| crystal | space group | system | functional | result |
|---|---|---|---|---|
| ordered Ge₀.₅Si₀.₅C | P-4m2 | -1% uniaxial strain along [001] | mBJ+SOC | CBM effective mass 0.33 m0 |
| gallium aluminum nitride Ga₂AlN₃ | I-4m2 | +0.5% biaxial strain in the (001) plane | GGA-PBEsol | average volume per atom 11.1 Å^3/atom |